At the r²SCAN level, Ho2In [P63/mmc] shows a plasma frequency of 2.94 eV, a square root of the mean-square Fermi velocity of 3.18 ×10⁵ m/s, a ρ_0 × λ of 19.6 ×10⁻¹⁶ Ω m², a lowest plasma frequency ω_p of 2.68 eV, a maximum plasma frequency of 3.39 eV and a product of bulk resistivity and mean free path (ρ_0λ) along the optimal axis of 14.3 ×10⁻¹⁶ Ω m².
According to r2SCAN+U, CoAsO4 [I41md] has a modulus of rigidity of 126 GPa, an elastic modulus (E) of 323 GPa, a transverse contraction ratio of 0.28, a volumetric mass density of 6.12 g/cm3, an inverse volume compressibility of 241 GPa and a universal anisotropy index A^U of 4.9.
According to r²SCAN, Ba8PdAu2 [C2/m] has a bulk elastic modulus of 15 GPa.
According to r²SCAN, YAgSn2S4 [P2/m] has a bulk elastic modulus of 66 GPa.
At the r²SCAN level, K2ClF6 [C2/m] shows a separation of the two highest valence bands in the VBM spin channel of 0.15 eV.
At the r2SCAN+rVV10 level, Rb2SrThSe4 [P2/m] shows a density of states effective mass for electrons of 0.96 mₑ, an effective density of states at the conduction band edge at 300 K of 2.4e+19 cm⁻³, an energy of the next conduction band above the lowest one of 0.81 eV, a m_h of 1.1 mₑ, a density of states effective mass of holes of 1.8 mₑ and an effective density of states at the valence band edge at 300 K of 5.9e+19 cm⁻³.
At the r²SCAN level, Zn7Pd4La3 [C2/m] shows an orbital-resolved DOS at E_F for La 5d (eV⁻¹ per La atom) of 0.98, an orbital-resolved DOS at E_F for La 4f (eV⁻¹ per La atom) of 0.12, an orbital-resolved DOS at E_F for Pd 4d (eV⁻¹ per Pd atom) of 0.14 and an orbital-resolved DOS at E_F for Zn 3d (eV⁻¹ per Zn atom) of 0.008.
According to r²SCAN, MnB2H8 [I4_1/acd] has a B–H nearest-neighbor distance of 1.22 Å and a Mn–H nearest-neighbor distance of 2.02 Å.
According to r²SCAN, In5Pt [I4/mcm] has an electronic density of states at the Fermi level N(E_F) of 0.19 per eV per atom.
According to r²SCAN, PtRh14Co [Amm2] has a mean Co Bader volume of 10.2 Å3, a mean Rh Bader volume of 13.8 Å3 and a mean Pt Bader volume of 16.0 Å3.
At the r2SCAN+rVV10 level, La4PtPSe2 [P2/m] shows a reflectance at a wavelength of 450 nm of 27 %, a reflectance at a wavelength of 550 nm of 24 %, a reflectance at a wavelength of 633 nm of 18 % and a reflectance at a wavelength of 650 nm of 21 %.
According to r²SCAN, Ba(IO3)2·H2O [C2/c] has an abs(C_Q) for H of 0.256 MHz, a highest pure quadrupole resonance frequency of hydrogen of 0.200 MHz, an electric field gradient V_zz at I of -53.8 ×10²¹ V/m², an asymmetry parameter of the electric field gradient at I of 0.08, an abs(C_Q) for I of 895 MHz and a highest pure quadrupole resonance frequency of iodine of 268 MHz.
At the r2SCAN+rVV10 level, C26H18Br4CuN4O2 [P-1] shows an occupation n_2p per C atom of 2.7, a mean energy of the filled carbon 2p states measured from the valence band edge of -5.46 eV, an occupation n_2p per O atom of 4.1, a mean energy of the filled oxygen 2p states measured from the valence band edge of -6.44 eV, an occupation n_4p per Br atom of 5.3 and a mean energy of the filled bromine 4p states measured from the valence band edge of -2.34 eV.
At the r2SCAN+rVV10 shifted to the HSE06 gap level, C4H12N6O3 [P-1] shows a photon energy at which the direct absorption coefficient reaches 1 μm⁻¹ of 4.93 eV, a computed onset–gap separation (E_onset − E_gap) of 0.09 eV, a photon energy at which the direct absorption coefficient reaches 10 μm⁻¹ of 5.75 eV, a linear absorption coefficient (direct transitions, 589 nm) of 0.00 per μm and an ideal solar cell efficiency for a 0.5 μm thick absorber with direct absorption only of 0.0 %.
At the r²SCAN level, AlGaCu2Pd2Ti2 [P-4m2] shows a plasma frequency of 3.23 eV, a square root of the mean-square Fermi velocity of 3.60 ×10⁵ m/s, a ρ_0 × λ of 17.8 ×10⁻¹⁶ Ω m², a lowest plasma frequency ω_p of 3.22 eV, a maximum plasma frequency of 3.24 eV and a product of bulk resistivity and mean free path (ρ_0λ) along the optimal axis of 17.6 ×10⁻¹⁶ Ω m².
At the r²SCAN level, ScFeC [C2/m] shows a ρ × λ (worst axis) of 46.6 ×10⁻¹⁶ Ω m².